DFT results

- tetragonal SrHfO3 (space group P4/mbm): HSE06+BSE reflectance at 589 nm 13.98 %, refractive index at 589 nm 2.195
- tetragonal Ca2AgCu3P4 (space group P-4m2): TASK reflectance at 589 nm 23.41 %, refractive index at 589 nm 1.855, refractive index at 193 nm 1.628, extinction coefficient at 193 nm 1.772
- Sc3CuZn2CdSi2 (space group Amm2): r²SCAN reflectance at 589 nm 53.17 %, refractive index at 589 nm 4.059, extinction coefficient at 589 nm 3.013, refractive index at 193 nm 1.283, extinction coefficient at 193 nm 2.440
- tetragonal Pt6PbAl (space group P4/mmm): r²SCAN reflectance at 589 nm 62.02 %, refractive index at 589 nm 4.550, extinction coefficient at 589 nm 4.138, refractive index at 193 nm 1.715, extinction coefficient at 193 nm 1.942
- SnS2 (space group Pa-3): PBEsol reflectance at 589 nm 42.41 %, refractive index at 589 nm 3.236, extinction coefficient at 589 nm 2.129, refractive index at 193 nm 1.659, extinction coefficient at 193 nm 2.102; vs observed: SnS2 (P-3m1): refractive index 2.16 (along c)
- orthorhombic HfRh3In2 (space group Cmmm): r²SCAN reflectance at 589 nm 44.88 %, refractive index at 589 nm 3.356, extinction coefficient at 589 nm 2.319, refractive index at 193 nm 1.883, extinction coefficient at 193 nm 2.082
- orthorhombic Sn2S2TeSe (space group Pmc2_1): r²SCAN reflectance at 589 nm 32.37 %, refractive index at 589 nm 3.449, extinction coefficient at 589 nm 0.777, refractive index at 193 nm 1.686, extinction coefficient at 193 nm 2.539
- tetragonal Ti4P5 (space group I4/m): LDA reflectance at 589 nm 52.13 %, refractive index at 589 nm 3.626, extinction coefficient at 589 nm 2.984, refractive index at 193 nm 1.528, extinction coefficient at 193 nm 2.078